First-principles data

compound  system  method  remark  shortest bond length C-O [Å]  longest bond length C-O [Å]  bond length C-C [Å]  bond length C-C (to the surface) [Å]  height above the adsorbate-free surface's top heavy atom [Å]
amorphous SiO2 with 4.1 Si-CH3 per nm²  C atom (in C2H4O2; bonded to 2 O and C, and to C of the surface) of reacted acetic acid (turned into C3H7O2 (with CH3 from the slab, on Si)), coverage 0.69 per nm²  r2SCAN+rVV10  one small patch, and a learned potential made the glass; other products may be lower  1.40  1.45  1.51  1.52  -0.8